Calculated properties

crystal  space group  functional  E_form [eV per atom]
Zr5Ga  #65  PBEsol  -0.22